When a neutral Cu interstitial in ZrCl2I2 (space group P2/c) (30-atom cell, from the pure elements) is calculated with N12 (remark: doubtful: it includes the strain energy of another functional's geometry), the formation energy is 1.0 eV.

We ran HSE on the (100) surface of B2CaCo2N (space group I4/mmm) (5.1 Å slab) (remark: doubtful: it includes the strain energy of another functional's geometry) and found that its surface energy per unit area is 1.5 J/m2.